First-principles data

With r2SCAN+rVV10, we obtain for a gain peak (mostly the C-H stretch of CH3 bonded to N; the higher in wavenumber of 2 such) in the infrared difference spectrum (after less before, reacting groups only, field normal to the surface, 20 cm-1 line width) of the step N-H* + Hf(NMe2)4 → N-Hf(NMe2)3* + HNMe2 on (101̄0) face of AlN whose topmost Al atoms each carry one NH₂ and whose topmost N atoms each carry one H (cell area 0.9 nm²) (remark: not checked against measurements; noisy force constants; the product may have lower forms) an IR intensity gained per cell (single-line equivalent at equal height) of 2.8 km/mol.
Calculations on a gain peak (mostly the N-H stretch of hydrogen-bonded NH2 bonded to two Si; the higher in wavenumber of 2 such) in the infrared difference spectrum (after less before, reacting groups only, field normal to the surface, 20 cm-1 line width) of the step N-MoF5* + N2H4 → N-MoF4(NHNH2)* + HF (earlier: MoF6 binds at N-H and loses F as HF; one surface proton had also moved) on β-Si3N4(0001) with 6.0 NH2 and 6.0 NH per nm² (1.5 nm² cell) with r2SCAN+rVV10 (remark: not checked against measurements; the product may have lower forms) yield an IR intensity gained per cell (single-line equivalent at equal height) of 28 km/mol.
Calculations on a gain peak (mostly the antisymmetric Si-O stretch of O bonded to two Si) in the infrared difference spectrum (after less before, reacting groups only, field normal to the surface, 20 cm-1 line width) of the step O-H* + Si(nPr)Cl3 → O-SiCl3* + C3H8 on hydroxylated α-cristobalite SiO₂(101) (single silanols, 4.9 OH/nm²) (cell area 1.6 nm²) with r2SCAN+rVV10 (remark: not checked against measurements; the product may have lower forms) yield an IR intensity gained per cell (single-line equivalent at equal height) of 340 km/mol.
Calculations on a gain peak (mostly the Si-H stretch of SiH bonded to three Si) in the infrared difference spectrum (after less before, reacting groups only, field normal to the surface, 20 cm-1 line width) of the step O-H* + MoO2Cl2 → O-MoO2Cl* + HCl on dimerized Si(100)-(2×1) slab with one Si–OH and one Si–H bond per dimer (all Si–OH on the same side of the row) (cell area 1.2 nm²) with r2SCAN+rVV10 (remark: not checked against measurements; this method's intensities are noisy on Si and Ge, and weak ones by twofold or more; the product may have lower forms) yield an IR intensity gained per cell (single-line equivalent at equal height) of 20 km/mol.
With r2SCAN+rVV10, we obtain for a gain peak (mostly the Ge-H stretch of GeH bonded to three Ge) in the infrared difference spectrum (after less before, reacting groups only, field normal to the surface, 20 cm-1 line width) of the step PH3(g) → PH2* + H* (at two bonded surface atoms (bare Ge and bare Ge)) on otherwise hydrogen-covered germanium (110) face (cell area 1.4 nm²) (remark: not checked against measurements; this method's intensities are noisy on Si and Ge, and weak ones by twofold or more; the product may have lower forms) an IR intensity gained per cell (single-line equivalent at equal height) of 26 km/mol.
Calculations on a gain peak (mostly the antisymmetric C-H stretch of CH3 bonded to Si; the lower in wavenumber of 2 such) in the infrared difference spectrum (after less before, reacting groups only, field normal to the surface, 20 cm-1 line width) of the step O-H* + SiMe2(NMe2)2 → O-SiMe2(NMe2)* + HNMe2 on hydroxylated α-Al₂O₃(0001) slab bearing 15.3 bridging OH per square nanometer of surface (cell area 1.4 nm²) with r2SCAN+rVV10 (remark: not checked against measurements; the product may have lower forms) yield an IR intensity gained per cell (single-line equivalent at equal height) of 8.3 km/mol.
With r2SCAN+rVV10, we obtain for a gain peak (mostly the Si-H stretch of SiH bonded to Ge and two Si) in the infrared difference spectrum (after less before, reacting groups only, field normal to the surface, 20 cm-1 line width) of the step GeH4(g) → GeH3* + H* (at the two atoms of one dimer (bare Si and bare Si)) on clean Si0.75Ge0.25(001)-2×1 (cell area 2.4 nm²) (remark: not checked against measurements; this method's intensities are noisy on Si and Ge, and weak ones by twofold or more; the product may have lower forms) an IR intensity gained per cell (single-line equivalent at equal height) of 16 km/mol.
Calculations on a gain peak (mostly the umbrella of CH3 bonded to Si) in the infrared difference spectrum (after less before, reacting groups only, field normal to the surface, 20 cm-1 line width) of the step SiMe3(NMe2) → SiMe3* + NMe2* on bare m-HfO₂(1̄11) (cell area 1.3 nm²) with r2SCAN+rVV10 (remark: not checked against measurements; the product may have lower forms) yield an IR intensity gained per cell (single-line equivalent at equal height) of 13 km/mol.